DFT results

At the DFT-LDA level, CsAuSe (cesium gold selenide) in Cmcm, #63 shows a hole effective mass (harmonic mean over directions) of 0.703 m_e.

According to r2SCAN meta-GGA, BeMgSe2 in I-42d has a hole effective mass (harmonic mean over directions) of 0.568 m_e.

According to DFT (PBEsol), La₂YTl₃S₃TeSe₂ in P1, #1 has a hole effective mass (harmonic mean over directions) of 0.367 m_e, a Voigt–Reuss–Hill shear modulus of 19.97 GPa, a Hill-averaged Young's modulus of 51.23 GPa, a maximum zone-centre vibrational frequency of the computational cell of 230.2 1/cm, a ΔH_mix relative to La₃Tl₃S₃TeSe₂ (Cm) and Y₃Tl₃S₃TeSe₂ (Cm) of 3.930 meV/atom and a Hill-averaged Poisson ratio of 0.283.

At the LDA (VWN) level, Na₃LiCl₃Br in P4/mmm, #123 shows a hole effective mass (harmonic mean over directions) of 1.149 m_e.

According to DFT (PBEsol), Mg₃ZnS₂Te₂ in R3m, #160 has a hole effective mass (harmonic mean over directions) of 0.384 m_e.

At the BLYP level, K₂InH₅ (potassium indium hydride) in P4/mmm, #123 shows a hole effective mass (harmonic mean over directions) of 0.778 m_e.

At the r2SCAN meta-GGA level, Al₂PBi in I-42d, #122 shows a hole effective mass (harmonic mean over directions) of 0.255 m_e.

At the MS1 level, Na₄Li₂PSb in Amm2, #38 shows a hole effective mass (harmonic mean over directions) of 0.693 m_e.